DFT results

At the PBEsol level, wurtzite AlN doped with 4.17% B on the cation sites ((0001) film, in-plane biaxial strain -2%, a single quasi-random Al46B2N48 configuration) (remark: the same calculation in r2SCAN+rVV10 missed its lab check) shows an electromechanical coupling kt² of 3.8 %. According to r2SCAN+rVV10, wurtzite Al0.67Sc0.33N doped with 4.17% Y on the cation sites (fully relaxed, single Al30Sc16Y2N48 SQS, single domain) (remark: this method missed its lab check) has a piezoelectric constant d33 of 26.3 pm/V, a piezoelectric constant d31 of -9.5 pm/V, a piezoelectric constant d15 of -2.4 pm/V and a piezoelectric constant d33,f of a clamped film (along c) of 13.38 pm/V. At the ωB97M-V with measured sublimation enthalpies level, the reaction MoCp(CO)2(NO)(g) + 2/3 CH3CH2OH(g) → Mo(s) + 5/6 CpH(g) + 1/6 CH2CHCCH(g) + 2/3 CH3CHO(g) + 3/2 CO2(g) + 2/3 HCN(g) + 1/6 N2(g) (remark: this method missed its lab check) shows a reaction enthalpy at 298 K of -1.52 eV. According to r2SCAN+rVV10 with HSE06 band edges, interstitial aluminum (Al(i)) in InSb-I (atoms exchanged with reservoirs of the pure elements) (remark: an unsure finite-size correction; a lower state may be missing; not checked against measurements) has a formation energy with Fermi level in mid gap of 1.54 eV and a most stable charge with Fermi level in mid gap of 1 e. According to HSE06-D3(BJ)//r2SCAN+rVV10, the etch step (*N)2(*NH)Si(OH) + HF(g) + H2O(g) → (*N)2SiF(OH)···*NH2 + H2O(g) (HF adding across the Si-N back bond (to *NH), with H2O as the proton's relay) on (0001)-oriented β-Si3N4 covered by NH2 and NH species at respective areal densities of 6.0 and 6.0 per nm² (cell area 1.50 nm²) (remark: r2SCAN+rVV10 missed its lab check on barriers; a better way to the gas may need less) has an overall barrier (largest rise from any state to a later one, desorption included) of 1.97 eV. According to PBE0-D3(BJ)//ωB97X-D3(BJ), the gas-phase dissociative electron attachment e⁻ + GaF2Cl → GaF2⁻ + Cl (remark: not checked against measurements) has a thermochemical threshold energy at 0 K of 1.26 eV. According to PBEsol on r2SCAN+rVV10 geometries, Be-doped rock-salt MgO (1 Be replacing Mg in 16 formula units) (Cm phase, (001) film biaxially strained by -1%, pseudocubic setting with a ≤ b) (remark: not checked against measurements) has a mean Born effective charge of O along a of -1.96 e, a mean Born effective charge of O along b of -1.96 e and a mean Born effective charge of O along c of -1.97 e. At the optB88-vdW//r2SCAN+rVV10 level, the reaction O-[C5H13O2Si]* + Hf(NMe2)4 → O-Hf(NMe2)3* + [C5H13O2Si]NMe2 (Hf(NMe2)4 = tetrakis(dimethylamido)hafnium) at a full inhibitor layer of trimethoxy(propyl)silane (bound by Si(nPr)(OMe)3 + H* → SiC5H13O2* + CH4O; 1.6 per nm²), less one molecule per cell, on OH-terminated amorphous Ta2O5 (4.7 OH nm⁻²) (surface cell area 1.27 nm²) (remark: not checked against measurements; one patch of a glass that a learned potential made; other bonds change too; the slab has a lower form) shows a reaction energy (from the separated reactants to the adsorbed products) of -0.15 eV and a reaction energy (from the separated reactants to the separated products) of -1.38 eV. At the r2SCAN level, the Al vacancy on Al-terminated θ-CuAl2(211) (non-reconstructed surface, lowest-γ termination) (remark: not checked against measurements; this ideal face wouldn't be stable in equilibrium) shows a Vineyard attempt frequency (along [-111]) of 21 THz and a magnitude of the saddle's imaginary frequency (along [-111]) of 1.5 THz. At the LAK on r2SCAN geometries level, Si3Ge (P-4m2) doped with boron to 1.9×10²⁰ cm⁻³ (1.56% of the germanium sites) (ordered alloy, periodically repeated neutral dopants, lattice constants fixed at the undoped r2SCAN values, no SOC) (remark: not checked against measurements) shows a Fermi level below the valence band edge (undoped host with as many holes in rigid bands) of 0.120 eV and a density of states at the Fermi level (undoped host with as many holes in rigid bands) of 2.6e+21 per eV per cm³. At the RPBE//rev-vdW-DF2 level, the reaction Zn(Me-amd)* → Zn* + Me-amd* on Rh(111) (Me-amd: N,N'-dimethylacetamidinate) shows an activation barrier from the adsorbed reactant of 0.00 eV. At the r2SCAN ΔSCF on r2SCAN+rVV10 geometries level, an O atom (in a molecule with no bond to the surface; bonded to H and P) of intact adsorbed BuPO3H2 on amorphous SiO2 with 4.1 OH per nm² (coverage 0.69 per nm²) (remark: its lab check passed, but had no case like this; one small patch, and a learned potential made the glass; the surface is metastable, as it has a lower form) shows a core-level O 1s binding energy (from the vacuum level of the adsorbate-free surface, calibrated to one measured line) of 539.52 eV, a core-level O 1s binding-energy shift (relative to the substrate's own line) of 1.32 eV, an initial-state part of the O 1s shift (relative to the substrate's own line) of 0.64 eV and a final-state (screening) part of the O 1s shift (relative to the substrate's own line) of 0.68 eV.